Computed values

When Ti2NbCo6Ga3 (Immm) is calculated with r²SCAN+rVV10 (remark: doubtful: it includes the strain energy of another functional's geometry), the energy of mixing from TiCo2Ga and NbCo2Ga in the Fm-3m structure is 4.041 meV/atom.